Simulation summary

beta-zirconium monosilicide in Cmcm, hafnium dopant on a zirconium site, 1 in 12 by N12 -> N(E) within ~0.4 eV of E<sub>F</sub> 0.339 states/eV per atom
CaZrP2, (11-20) film, about 9 Å thick (on the ordered crystal's own axes) by r²SCAN -> CBM depth below vacuum 3.92 eV
LaYS<sub>2</sub>(11-20) slab in R-3m, 5.9 Å film by HSE06 -> computed E<sub>g</sub> 0.00 eV
La<sub>5</sub>Ag<sub>4</sub>(010) slab in C2/m, 4.0 Å film by PBEsol -> surface formation energy 0.93 J m⁻²